Calculated properties

Formula  Space group  Functional  Softest optical mode frequency at q = 0 (negative if unstable) [cm^-1]
MnPtPd2  P4/mmm  PET-OMat-S (machine-learned potential)  123.3